Computed values

With r2SCAN+rVV10, we obtain for trigonal Ti6O (space group P-31m) a formation energy of -0.89 eV per atom.
Calculations on orthorhombic YCoAl2 (space group Cmcm) with r2SCAN+rVV10 yield a formation energy of -0.49 eV per atom.
With r2SCAN meta-GGA, we obtain for cubic FeRh7 (space group P4332) a formation energy of -0.04 eV per atom.
Calculations on triclinic CaSb2F12 (space group P-1) with HSE06+D3 yield a formation energy of -2.73 eV per atom.
With r2SCAN meta-GGA, we obtain for monoclinic La2MoN3 (space group C2/m) a formation energy of -1.27 eV per atom.
Calculations on orthorhombic Mg2GaPN4 (space group Pmn21) with r2SCANh yield a formation energy of -0.99 eV per atom.
With r2SCANh, we obtain for triclinic RbAg7B24O40 (space group P1) a formation energy of -2.25 eV per atom.
With r2SCAN+rVV10, we obtain for monoclinic CaBi2 (space group C2/m) a formation energy of -0.50 eV per atom.
With r2SCAN meta-GGA, we obtain for tetragonal Cu4TiS4 (space group I-42m) a formation energy of -0.73 eV per atom.
Calculations on tetragonal Ca2LaAgF8 (space group I4/mmm) with r2SCAN meta-GGA yield a formation energy of -3.78 eV per atom.
Calculations on rhombohedral Rb4SrI6 (space group R-3c) with r2SCAN meta-GGA yield a formation energy of -1.80 eV per atom.
Calculations on orthorhombic YAlN2 (space group Pmc21) with HSE06 hybrid DFT yield a formation energy of -1.43 eV per atom.
With r2SCAN+rVV10, we obtain for monoclinic BaGa2As2 (space group P21/c) a formation energy of -0.81 eV per atom.
Calculations on orthorhombic ScFeB2 (space group Pnma) (NM calculation) with r2SCAN meta-GGA yield a formation energy of -0.56 eV per atom.
Calculations on trigonal LiMgAlH6 (space group P321) with HSE06 hybrid DFT yield a formation energy of -0.22 eV per atom. Experiment gives it a formation enthalpy of -186.4 kJ/mol.
Calculations on orthorhombic AgMgVO4 (space group Pnma) with HSE06 hybrid DFT yield a formation energy of -2.09 eV per atom.